Calculations on ZrTaSe4 (P2/m, No. 10) with DFT-r2SCAN yield a B_0 of 28 GPa.
With r²SCAN+D4, we obtain for hexagonal GeSb2Te4 (R-3m, No. 166) a B_0 of 31 GPa.